DFT results

## Ag2HgSiS4 (Pmn21), -3% biaxial strain in the (001) plane
GW (G0W0@PBEsol) results
calculated electronic band gap: 1.33 eV

## rhombohedral lanthanum aluminum oxide (R-3c, no. 167), (10-10) in-plane biaxial strain of -1%
CAM-B3LYP results
calculated electronic band gap: 8.48 eV
experimental value: unstrained LaAlO3 (perovskite, R-3c): band gap = 5.6 eV

## C6H8B2O4 (P-1, no. 2), (010) in-plane biaxial strain of +1.2%
HSE06+D3 results
calculated electronic band gap: 4.36 eV

## CsBiTe2 (R3m, no. 160)
HSE results
calculated electronic band gap: 1.54 eV

## carbon ditelluride (Pa-3, no. 205), external pressure of 2 GPa
rVV10 results
calculated electronic band gap: 0.56 eV

## Ca3W2N6 (I4/mmm, no. 139)
GGA-PBEsol results
calculated electronic band gap: 0.00 eV

## CdClI (C2/m, no. 12)
DD-PBE0 results
calculated electronic band gap: 4.02 eV

## Pt7Ni5 (Pmm2, no. 25)
HSE results
calculated electronic band gap: 0.00 eV